Computed values

When the reaction O-H* + GeCl4 + NH3 → O-GeCl3* + NH3·HCl (first ligand exchange) on α-cristobalite SiO2(101) surface with 4.9 single silanol groups/nm² (in-plane supercell area of 1.63 nm²) is calculated with HSE06-D3(BJ)//r2SCAN+rVV10 (remark: r2SCAN+rVV10 missed its lab check on barriers), the activation barrier (from the adsorbed state) is 0.22 eV, the transition-state energy (relative to the separated reactants) is -1.07 eV and the reverse barrier (from the adsorbed products) is 0.71 eV.
When the ligand transfer F* + SiFCl3 → Cl* + SiF2Cl2, which hands Cl to a top Al atom (originally bonded to 3 O and 3 F) on fluorinated α-Al2O3(0001) with 15.3 F/nm² (surface area of 1.37 nm² per cell) is calculated with r2SCAN+rVV10 (remark: this method missed its lab check on barriers; a surface atom is also pulled from its site), the activation barrier (from the adsorbed state) is 3.19 eV, the transition-state energy (relative to the separated reactants) is 2.88 eV, the reverse barrier (from the adsorbed products) is 1.04 eV and the overall barrier (largest rise from any state to a later one, desorption included) is 3.19 eV.
When the reaction Si3H8(g) → SiH(SiH3)2* + H* (dissociative adsorption; SiH(SiH3)2 goes to the Ge rest atom and H to the Ge adatom) at an adatom and the nearest rest atom (bare Ge and bare Ge) on clean Ge(111)-(2×2) with adatoms (A = 1.66 nm² per surface cell) is calculated with HSE06-D3(BJ)//r2SCAN+rVV10 (remark: r2SCAN+rVV10 missed its lab check on barriers), the activation barrier (from the adsorbed state) is 0.72 eV, the transition-state energy (relative to the separated reactants) is 0.02 eV, the reverse barrier is 0.72 eV and the overall barrier (largest rise from any state to a later one) is 0.72 eV.
When the ligand transfer F* + SiBr(CH3)3 → Br* + SiF(CH3)3, which hands Br to a top La atom (originally bonded to 9 F) on LaF3 (0001) (surface area of 1.33 nm² per cell) is calculated with RPBE//r2SCAN+rVV10 (remark: r2SCAN+rVV10 missed its lab check on barriers), the activation barrier (from the adsorbed state) is 1.18 eV, the transition-state energy (relative to the separated reactants) is 1.52 eV and the reverse barrier (from the adsorbed products) is 0.52 eV.
We ran rev-vdW-DF2 on r2SCAN+rVV10 geometries on the reaction Si-O + NH3 → Si-NH2 + H-O of one molecule with one Si-O bond in amorphous ZrSiO4 (at one 1.64 Å bond picked as typical, with the attacked Si bonded to 4 O, and the leaving O to 2 Si at an angle of 120° to the bond) (remark: barely checked against measurements; a learned potential made the glass; other bonds change too; probably about 0.2 eV too low, to judge by coupled cluster on molecules; the search is unsure in glasses with a metal; the highest of 2 saddles; includes the molecule's move from another atom, where it may react more easily) and found that its activation barrier (from the molecule's lowest state beside the bond) is 2.35 eV.
We ran RPBE//r2SCAN+rVV10 on the reaction O-H* + ZnCl2 → O-ZnCl* + HCl (first ligand exchange) on monoclinic HfO2(-111) hydroxylated to 2.3 terminal OH/nm² and 2.3 bridging OH/nm² (in-plane supercell area of 1.31 nm²) (remark: r2SCAN+rVV10 missed its lab check on barriers) and found that its activation barrier (from the adsorbed state) is 2.11 eV, its transition-state energy (relative to the separated reactants) is 1.25 eV and its reverse barrier (from the adsorbed products) is 0.09 eV.
When the ligand transfer F* + GaCl3 → Cl* + GaFCl2, which hands Cl to a top Mg atom (originally bonded to 5 F) on MgF2 (110) (surface area of 1.58 nm² per cell) is calculated with rev-vdW-DF2//r2SCAN+rVV10 (remark: r2SCAN+rVV10 missed its lab check on barriers; no saddle was found; the ligand ends on another atom), the activation barrier (from the adsorbed state) is 2.14 eV.
When the reaction Ge-Se + H2S → Ge-SH + H-Se of one molecule with one Ge-Se bond in a-GeSe2 (for the bond with the lowest-lying transition state identified) is calculated with PBE0-D3(BJ) on r2SCAN+rVV10 geometries (remark: barely checked against measurements; a learned potential made the glass; probably about 0.2 eV too low, to judge by coupled cluster on molecules; the attacked bond doesn't fully break), the activation barrier (from the molecule's lowest state beside the bond) is 0.64 eV.
We ran rev-vdW-DF2//r2SCAN+rVV10 on the etch step H(g) → H (on the site's own Ge), with the surface's Ge-Si and Ge-Cl parted, and Si-Cl formed (the first reaction of H• near the Ge-Si back bond of (*Si)GeCl3; once the site has reacted with 2 Cl2) on Cl-terminated Si0.5Ge0.5(100)-(2×1) surface with one Cl per dimer atom (initial first coordination shell of one Ge: Cl at 2.17, 2.17, 2.17 Å and Si at 2.52 Å, in-plane cell area 1.22 nm²) (remark: r2SCAN+rVV10 missed its lab check on barriers; another bond may react more easily; includes the strain of a crowded layer; one random arrangement of the alloy; semilocal DFT tends to lower or remove radicals' barriers; the path was followed in a higher electronic state) and found that its activation barrier (from the adsorbed state) is 0.16 eV, its transition-state energy (relative to the separated reactants) is 0.10 eV and its overall barrier (largest rise from any state to a later one) is 0.16 eV.
We ran ωB97M-V//r2SCAN+rVV10 on the ligand transfer F* + SiCl3(CH3) → Cl* + SiFCl2(CH3), which hands Cl to a top Li atom (originally bonded to 5 F) on LiF(100) (1.18 nm² cell) (remark: r2SCAN+rVV10 missed its lab check on barriers; a lower path may exist) and found that its activation barrier (from the adsorbed state) is 0.90 eV, its transition-state energy (relative to the separated reactants) is 0.51 eV and its reverse barrier (from an intermediate) is 0.08 eV.
When the etch step (*N)2(*NH)SiF + HF(g) → (*N)2SiF2···*NH2 (HF adding across the Si-N back bond (to *NH); biaxially strained by +4%) on NH2/NH-terminated β-Si3N4(0001) (6.0 NH2/nm², 6.0 NH/nm²) (simulation cell of 1.62 nm²) is calculated with rev-vdW-DF2//r2SCAN+rVV10 (remark: r2SCAN+rVV10 missed its lab check on barriers; a higher saddle may lie on the way), the activation barrier (from the adsorbed state) is 1.24 eV.
We ran rev-vdW-DF2//r2SCAN+rVV10 on the ligand transfer O* + SO2Cl2 → O-SO2Cl* + Cl*, which hands Cl to a top Sc atom (originally bonded to 5 O) on bare bixbyite Sc2O3(111) surface (surface area of 1.67 nm² per cell) (remark: not checked against measurements; the ligand ends on another atom) and found that its activation barrier (from the adsorbed state) is 0.58 eV, its transition-state energy (relative to the separated reactants) is -0.16 eV, its reverse barrier is 2.63 eV and its overall barrier (largest rise from any state to a later one) is 0.58 eV.
When the etch step CF4(g) → CF3 (on 1 O) + F (on 1 W) (CF4 breaking its C-F bond) on clean monoclinic WO3(001) surface (surface area of 1.08 nm² per cell) is calculated with rev-vdW-DF2//r2SCAN+rVV10 (remark: not checked against measurements; a lower path may exist), the activation barrier (from the adsorbed state) is 2.49 eV, the transition-state energy (relative to the separated reactants) is 2.24 eV, the reverse barrier (from an intermediate) is 2.59 eV and the overall barrier (largest rise from any state to a later one) is 2.49 eV.
We ran RPBE//r2SCAN+rVV10 on the ligand transfer F* + SOCl2 → Cl* + SOFCl, which hands Cl to a top Zr atom (originally bonded to 6 F) on β-ZrF4(-111) surface (surface area of 1.80 nm² per cell) (remark: r2SCAN+rVV10 missed its lab check on barriers; the barrier may be largely the molecule's release from another site) and found that its activation barrier (from the adsorbed state) is 1.06 eV, its transition-state energy (relative to the separated reactants) is 1.54 eV and its reverse barrier (from the adsorbed products) is -0.03 eV.
When the reaction O-H* + SiH3(NiPr2) → O-SiH3* + HNiPr2 (first ligand exchange) on GaAs(110) fully covered by OH on the top Ga sites and H on the top As sites, one per site (A = 1.35 nm² per surface cell) is calculated with ωB97M-V//r2SCAN+rVV10 (remark: r2SCAN+rVV10 missed its lab check on barriers), the activation barrier (from the adsorbed state) is 0.82 eV, the transition-state energy (relative to the separated reactants) is 0.12 eV, the reverse barrier (from the adsorbed products) is 1.46 eV and the overall barrier (largest rise from any state to a later one, desorption included) is 0.82 eV.
We ran r2SCAN+rVV10 on the etch step (*Si)2(*SiH)SiH + HCl(g) → (*Si)2SiHCl + *SiH2 (HCl breaking the Si-Si dimer bond; doped with P; P in place of a subsurface Si, two bonds from the site) on (2×1)-reconstructed Si(100) surface with each dimer atom capped by a single H (simulation cell of 1.18 nm²) (remark: this method missed its lab check on barriers; a state is metallic, and so sensitive to the k-mesh; for very heavy doping, and the dopant's effect is uncertain by about 0.1 eV) and found that its activation barrier (from the adsorbed state) is 1.29 eV and its overall barrier (largest rise from any state to a later one) is 1.29 eV.
When the reaction O-SnI3* + H2O → O-SnI2(OH)* + HI (co-reactant's ligand exchange; following O-H* + SnI4 → O-SnI3* + HI; the grafted Sn is bonded to one O and two OH of the surface) on hydroxylated β-Ga2O3(010), with 5.8 terminal OH and 5.8 bridging OH per nm² (1.37 nm² cell) is calculated with RPBE//r2SCAN+rVV10 (remark: r2SCAN+rVV10 missed its lab check on barriers; a higher saddle may lie on the way; the barrier may be largely the molecule's release from another site; the saddle covers only part of the step), the activation barrier (from the adsorbed state) is 1.13 eV, the transition-state energy (relative to the separated reactants) is 0.88 eV and the overall barrier (largest rise from any state to a later one, desorption included) is 1.13 eV.
We ran HSE06-D3(BJ)//r2SCAN+rVV10 on the etch step PF3(g) → F (on 2 Mg) + PF2 (on 2 Mg and 1 O), with the surface's Mg-O parted (PF3 breaking its P-F bond) on bare (100) surface of MgO (simulation cell of 1.41 nm²) (remark: not checked against measurements; the path starts from an adduct; the saddle covers only a later part of the step; the saddle may be that of another motion) and found that its activation barrier (from the start of the path) is 1.09 eV and its transition-state energy (relative to the separated reactants) is -0.35 eV.
When the reaction OH* + NH3 → NH2* + H2O (surface group's replacement) on hydroxylated hexagonal La2O3(0001) surface with 10.0 OH/nm² (A = 1.20 nm² per surface cell) is calculated with ωB97M-V//r2SCAN+rVV10 (remark: not checked against measurements; a higher saddle may lie on the way; a lower path may exist; the product isn't quite the equation's; the saddle covers only a later part of the step), the activation barrier (from the adsorbed state) is 1.50 eV and the transition-state energy (relative to the separated reactants) is 0.93 eV.
We ran rev-vdW-DF2//r2SCAN+rVV10 on the reaction O-H* + SiH3(NiPr2) → O-SiH3* + HNiPr2 (first ligand exchange) on hydroxylated rutile SnO2(110) at terminal and bridging OH coverages of 4.7 and 4.7 per nm² (A = 1.29 nm² per surface cell) (remark: r2SCAN+rVV10 missed its lab check on barriers; a higher saddle may lie on the way; a lower path may exist; other bonds change too; sensitive to the slab's thickness) and found that its activation barrier (from the adsorbed state) is 0.14 eV, its transition-state energy (relative to the separated reactants) is -0.40 eV and its overall barrier (largest rise from any state to a later one, desorption included) is 0.14 eV.
We ran r2SCAN+rVV10 on the ligand transfer O* + BF3 → O-BF2* + F*, which hands F to a top Ti atom (originally bonded to 5 O) on clean rutile TiO2(110) surface (surface area of 1.15 nm² per cell) (remark: not checked against measurements; no saddle was found; sensitive to the slab's thickness; the barrier from the intact adsorbed state is unknown) and found that its activation barrier (from the start of the path) is 0.00 eV.
When the reaction Si-O + NH3 → Si-NH2 + H-O of one molecule with one Si-O bond in amorphous TiSi2O6 (at one 1.63 Å bond picked as typical, with the attacked Si bonded to 4 O, and the leaving O to 2 Si at an angle of 126° to the bond) is calculated with rev-vdW-DF2 on r2SCAN+rVV10 geometries (remark: barely checked against measurements; a learned potential made the glass; other bonds change too; probably about 0.2 eV too low, to judge by coupled cluster on molecules; the search is unsure in glasses with a metal; includes the molecule's move from another atom, where it may react more easily), the activation barrier (from the molecule's lowest state beside the bond) is 2.23 eV.
We ran ωB97M-V//r2SCAN+rVV10 on the reaction AsH3(g) + CH3* → AsH2* + CH4(g) (exchange with a surface group; the molecule's H atom bonds to the surface group's C atom, and the rest of the molecule stays on the surface) at a surface Al atom on otherwise clean AlSb(110) surface (next to an H-covered Sb atom, in-plane cell area 1.61 nm²) (remark: not checked against measurements) and found that its activation barrier (from the adsorbed state) is 1.24 eV, its transition-state energy (relative to the separated reactants) is 0.33 eV and its reverse barrier (from the adsorbed products) is 1.37 eV.
We ran r2SCAN+rVV10 on the etch step *Pd + *F → PdF(g) (the Pd is an adatom, and takes F from the terrace) on Pd(111) with 1.0 F per nm² on its terrace (1.05 nm² cell) (remark: not checked against measurements; a higher saddle may lie on the way; r2SCAN+rVV10's magnetism here may be an artefact) and found that its activation barrier is 0.12 eV and its reverse barrier (from the adsorbed products) is 0.21 eV.
When the reaction O-H* + AlMe2(OiPr) → O-AlMe(OiPr)* + CH4 (first ligand exchange) on hydroxylated wurtzite ZnO(0001), with 5.6 bridging OH per nm² (1.08 nm² cell) is calculated with HSE06-D3(BJ)//r2SCAN+rVV10 (remark: r2SCAN+rVV10 missed its lab check on barriers; the polar slab has an unscreened field), the activation barrier (from an intermediate) is 1.16 eV, the transition-state energy (relative to the separated reactants) is -2.40 eV and the reverse barrier (from an intermediate) is 1.61 eV.
When the reaction SiH2* → SiH* + H* (further dissociation; following SiH4 → SiH3* + H* and then SiH3* → SiH2* + H*; the grafted Si is bonded to three Co of the surface) on clean Co(0001) (A = 0.84 nm² per surface cell) is calculated with rev-vdW-DF2//r2SCAN+rVV10 (remark: not checked against measurements), the activation barrier is 0.00 eV and the reverse barrier is 0.20 eV.
We ran r2SCAN+rVV10 on the etch step CH3F(g) → CH3 (on 3 W) + F (on 1 W) (CH3F breaking its C-F bond) on clean W(110) (surface area of 1.13 nm² per cell) (remark: not checked against measurements) and found that its activation barrier (from the adsorbed state) is 0.82 eV, its transition-state energy (relative to the separated reactants) is 0.35 eV, its reverse barrier is 3.25 eV and its overall barrier (largest rise from any state to a later one) is 0.82 eV.
When the ligand transfer F* + AlCl(CH3)2 → CH3* + AlFCl(CH3), which hands CH3 to a top In atom (originally bonded to 3 O and 3 F) on fluorinated bixbyite In2O3(111) with 3.4 F/nm² (surface area of 1.78 nm² per cell) is calculated with RPBE//r2SCAN+rVV10 (remark: r2SCAN+rVV10 missed its lab check on barriers; a higher saddle may lie on the way; the barrier may be largely the molecule's release from another site; the reagent may bind far more strongly at the surface's O), the activation barrier (from the adsorbed state) is 1.66 eV and the overall barrier (largest rise from any state to a later one, desorption included) is 1.67 eV.
When the ligand transfer O* + SOBr2 → O-SOBr* + Br*, which hands Br to a top Mo atom (originally bonded to 6 O) on MoO3(010) (α phase, bare surface) (surface area of 1.29 nm² per cell) is calculated with RPBE//r2SCAN+rVV10 (remark: not checked against measurements; a higher saddle may lie on the way; a lower path may exist; the slab may be too thin), the activation barrier (from the adsorbed state) is 2.16 eV, the transition-state energy (relative to the separated reactants) is 2.51 eV, the reverse barrier is 0.38 eV and the overall barrier (largest rise from any state to a later one) is 2.51 eV.
We ran PBE0-D3(BJ) on r2SCAN+rVV10 geometries on the reaction Ge-Se + H2O → Ge-OH + H-Se of one molecule with one Ge-Se bond in a-GeSe (for a representative 2.37 Å Ge–Se bond, attacked Ge coordinated by 2 Se and 2 Ge, leaving Se by 2 Ge, Ge–Se–Ge angle 107°) (remark: barely checked against measurements; a learned potential made the glass; other bonds change too; probably about 0.2 eV too low, to judge by coupled cluster on molecules; the highest of 2 saddles; includes the molecule's move from another atom, where it may react more easily) and found that its activation barrier (from the molecule's lowest state beside the bond) is 0.99 eV.
We ran RPBE//r2SCAN+rVV10 on the ligand transfer F* + TiCl4 → Cl* + TiFCl3, which hands Cl to a top Y atom (originally bonded to 3 O and 3 F) on fluorinated bixbyite Y2O3(111) with 3.1 F/nm² (surface area of 1.94 nm² per cell) (remark: r2SCAN+rVV10 missed its lab check on barriers; the reagent may bind far more strongly at the surface's O; the saddle covers only part of the step) and found that its activation barrier (from the adsorbed state) is 0.98 eV.
When the reaction Sn-O + H2O → Sn-OH + H-O of one molecule with one Sn-O bond in amorphous ZnSnO3 (at the bond with the lowest transition state found) is calculated with r2SCAN on r2SCAN+rVV10 geometries (remark: barely checked against measurements; a learned potential made the glass; probably about 0.2 eV too low, to judge by coupled cluster on molecules; the search is unsure in glasses with a metal; the molecule may have easier ways to react; the attacked bond doesn't fully break), the activation barrier (from the molecule's lowest state beside the bond) is 0.76 eV.